We ran PBE0-D3(BJ) on the gas-phase reaction GeH3(NHtBu) → GeH3 + NHtBu (remark: not checked against measurements) and found that its enthalpy of bond dissociation at 298 K is 310.7 kJ/mol and its reaction entropy change at 298 K, 1 bar is 173 J/(mol K).
When the gas-phase reaction Hf(NMe2)3(OSiH3) → Hf(NMe2)2(OSiH3) + NMe2 is calculated with PBE0-D3(BJ) (remark: not checked against measurements), the enthalpy of bond dissociation at 298 K is 373.6 kJ/mol and the reaction entropy change at 298 K, 1 bar is 199 J/(mol K).